First-principles data

Ru4Al3Si (Im-3m) | optB88-vdW (remark: doubtful: it includes the strain energy of another functional's geometry) | formation energy -0.60 eV atom⁻¹
Ti2RuAl (No. 123) | PET-OMAD-S (machine-learned potential) | C44 80.23 GPa | Poisson's ratio (Voigt–Reuss–Hill average) 0.347 | v_L (polycrystal) 5.859 km/s | transverse sound velocity v_t of the polycrystalline aggregate 2.837 km/s | θ_D from elastic constants 386.1 K